Compound	Space group	Case	Theory	Remark	Metastable (-2/-3) triple acceptor level above the valence band [eV]
HfO2	Pca21	Ta on Hf's site	r2SCAN	some electrons of Ta_Hf(-3) may be the host's own	4.45